| Formula | System | Method | Remark | Result |
|---|---|---|---|---|
| the reaction SiF4* → SiF3* + F* on Mo/Si-terminated tetragonal MoSi2(110) | - | RPBE//rev-vdW-DF2 | not checked against measurements | reaction energy with each species adsorbed separately -0.37 eV |
| OH-terminated amorphous Al2O3 (7.2 OH nm⁻²) | reaction Mo(MeCp)(CO)2(NO) → Mo(MeCp)(CO)(NO)* + CO (Mo(MeCp)(CO)2(NO) = dicarbonyl(methylcyclopentadienyl)(nitrosyl)molybdenum) at a full inhibitor layer of (dimethylamino)trimethylsilane (bound by SiMe3(NMe2) + H* → SiC3H9* + C2H7N; 2.7 per nm²), 1.11 nm² cell | optB88-vdW//r2SCAN+rVV10 | not checked against measurements; one patch of a glass that a learned potential made; the slab has a lower form | reaction energy from the separated reactants to the adsorbed products 1.43 eV; net reaction energy with reactants and products at infinite separation 1.06 eV |
| OH-terminated amorphous HfO2 (6.7 OH nm⁻²) | reaction O-H* + Hf(NMe2)4 → O-Hf(NMe2)3* + HNMe2 (Hf(NMe2)4 = tetrakis(dimethylamido)hafnium) at a full inhibitor layer of methanethiol (bound by MeSH + OH* → CH3S* + H2O; 3.3 per nm²), 1.19 nm² cell | rev-vdW-DF2//r2SCAN+rVV10 | not checked against measurements; one patch of a glass that a learned potential made | reaction energy from the separated reactants to the adsorbed products -1.36 eV; net reaction energy with reactants and products at infinite separation -0.89 eV |
| bare Ru(0001) surface | reaction [C4H7O]* + Ru(tmm)(CO)3 → [C4H7O]Ru(tmm)(CO)2* + CO (Ru(tmm)(CO)3 = tricarbonyl(trimethylenemethane)ruthenium) at a full inhibitor layer of butanal (bound by butanal → C4H7O* + ½ H2; 3.8 per nm²), 1.57 nm² cell | optB88-vdW//r2SCAN+rVV10 | not checked against measurements | reaction energy from the separated reactants to the adsorbed products -0.19 eV; net reaction energy with reactants and products at infinite separation 1.15 eV |
| otherwise clean Si(001)-(2×1) with rebonded SB step edges | reaction Cl* + H* → HCl(g) (recombinative desorption) at the two atoms of the upper terrace's last dimer (Si-Cl and Si-H), 4.73 nm² cell | rev-vdW-DF2//r2SCAN+rVV10 | not checked against measurements; other bonds change too; the steps were kept buckled, though a level form with spins is lower in some methods | E_rxn to fully separated products 2.56 eV |
| the reaction CH3OH* → CH2OH* + H* on Rh(111) precovered with 9.9 CO per nm² | 1.01 nm² cell | optB88-vdW//rev-vdW-DF2 | not checked against measurements | reaction energy with each species adsorbed separately 0.60 eV |
| SiHCl(a) → SiCl(a) + H(a) on the Si-terminated (110) face of Mo5Si3 | - | RPBE//rev-vdW-DF2 | not checked against measurements | reaction energy with each species adsorbed separately -0.23 eV |
| Ge(100)-(2×1) slab fully Cl-capped at the dimers, one Cl per dimer atom | etch step (*Ge)2GeCl2 → the surface without it + GeCl2(g) (GeCl2 leaving; once the site has reacted with 1 Cl2), 1.28 nm² cell | rev-vdW-DF2//r2SCAN+rVV10 | not checked against measurements; includes the strain of a crowded layer | ΔE_rxn before desorption of the products 0.05 eV |
| CH3NC(CH3)NC(a) → CH2NC(CH3)NC(a) + H(a) on the Ni(111) facet | - | rev-vdW-DF2 | not checked against measurements | reaction energy with each species adsorbed separately 0.06 eV |
| ordinary-density a-SiO2 constructed with a bond-switching algorithm | reaction Si-O + H2O → Si-OH + H-O of one molecule with one Si-O bond, at one 1.62 Å bond picked for a low transition state, with the attacked Si bonded to 4 O, and the leaving O to 2 Si at an angle of 122° to the bond | PBE0-D3(BJ) on r2SCAN+rVV10 geometries | the same calculation in r2SCAN+rVV10 missed its lab check on reaction energies; the glass is a bond-switching model; the attacked bond doesn't fully break | ΔE_rxn (vs. free molecule + empty glass, negative = favourable) 0.03 eV |
| dissociation of Mo(NH2)(CO)4* into Mo(NH2)(CO)3* and CO* on Mo/N-terminated β-Mo2N(001) | - | rev-vdW-DF2 | this method puts whole depositions too far uphill | reaction energy with each species adsorbed separately -0.30 eV |
| β-Si3N4(0001) with 6.0 OH and 6.0 NH per nm² | reaction O-H* + MoF6 → O-MoF5* + HF, 1.50 nm² cell | optB88-vdW//r2SCAN+rVV10 | not checked against measurements; the slab has a lower form | reaction energy from the separated reactants to the adsorbed products -0.42 eV; net reaction energy with reactants and products at infinite separation -0.28 eV; desorption energy E_des of the gas-phase product 0.14 eV |
| Mo(CO)4(a) → Mo(CO)3(a) + CO(a) on the molybdenum (111) surface | - | rev-vdW-DF2 | this method puts whole depositions too far uphill | reaction energy with each species adsorbed separately -0.21 eV |
| hydroxylated monoclinic ZrO2(-111), with 4.5 bridging OH per nm² | reaction OH* + BuPO3H2 → O2P(OH)Bu* + H2O (BuPO3H2 = butylphosphonic acid), 1.33 nm² cell | r2SCAN+rVV10 | not checked against measurements | reaction energy from the separated reactants to the adsorbed products -2.92 eV; net reaction energy with reactants and products at infinite separation -1.51 eV; desorption energy E_des of the gas-phase product 1.40 eV |
| reaction C6H6* → cyclo[CCHCHCHCHCH]* + H* on Al-terminated Al3Ti(110) | - | RPBE//rev-vdW-DF2 | not checked against measurements | reaction energy with each species adsorbed separately 0.59 eV |
| the reaction SiCl2F2* → SiCl2F* + F* on Si-terminated TaSi2(10-12) | - | r2SCAN+rVV10//rev-vdW-DF2 | not checked against measurements | reaction energy with each species adsorbed separately -0.29 eV |
| bare Cu(111) surface | reaction HfCp(NMe2)3 → Hf(C5H5)(NMe2)2* + NMe2* (HfCp(NMe2)3 = (cyclopentadienyl)tris(dimethylamido)hafnium) at a full inhibitor layer of methanethiol (bound by MeSH → CH3S* + ½ H2; 6.1 per nm²), less one molecule per cell,, 1.48 nm² cell | r2SCAN+rVV10 | not checked against measurements; the inhibitors move aside, over an unknown barrier | reaction energy from the separated reactants to the adsorbed products 0.38 eV |
| SiH3I(ads) → SiH3(ads) + I(ads) on TiSi2(111) (C54 phase, Si termination, Si precoverage 15.4 nm⁻²) | 1.36 nm² cell | RPBE//rev-vdW-DF2 | not checked against measurements; the surface itself rearranges; the layer rearranges into a lower form than its reference; the layer is metastable | reaction energy with each species adsorbed separately -1.40 eV |
| C2H5(a) → C2H4(a) + H(a) on the Si-terminated (111) face of NiSi2 | - | optB88-vdW//rev-vdW-DF2 | not checked against measurements | reaction energy with each species adsorbed separately 0.54 eV |
| reaction Ni(CH2CHCH2)(Cp)* → Ni(Cp)* + CH2CHCH2* on Ni/Si-terminated NiSi(111) | - | optB88-vdW//rev-vdW-DF2 | this method puts whole depositions too far uphill | reaction energy with each species adsorbed separately -2.53 eV |
| amorphous InGaZnO4 with a surface OH concentration of 6.9 per nm² | reaction O-TaCl4* + H2O → O-TaCl3(OH)* + HCl (co-reactant's ligand exchange; following O-H* + TaCl5 → O-TaCl4* + HCl; the grafted Ta is bonded to one O and one OH of the surface), 1.16 nm² cell | rev-vdW-DF2//r2SCAN+rVV10 | not checked against measurements; one patch of a glass that a learned potential made | net reaction energy including product desorption, from separated reactants to separated products 0.12 eV; E_rxn with the gaseous product still adsorbed, relative to the separated reactants -0.30 eV; desorption energy E_des (gaseous product) 0.41 eV |
| Al(CH3)3* dissociation to Al(CH3)2* and CH3* on the Al-terminated θ-CuAl2(001) surface at a precoverage of 6.8 CH3 nm⁻² | 1.46 nm² cell | rev-vdW-DF2 | this method puts whole depositions too far uphill; the surface itself rearranges; the layer rearranges into a higher form than its reference, and a lower one may exist | reaction energy with each species adsorbed separately 0.57 eV |
| reaction Ti(CH3NCH2)(N(CH3)2)* → Ti(N(CH3)2)* + CH3NCH2* on N/Ti-terminated TiN(100) | - | rev-vdW-DF2 | this method puts whole depositions too far uphill | reaction energy with each species adsorbed separately 2.12 eV |
| SiHCl_ads → SiCl_ads + H_ads step on the Ru/Si-terminated surface of CsCl-type RuSi(110) | - | rev-vdW-DF2 | not checked against measurements | reaction energy with each species adsorbed separately 0.00 eV |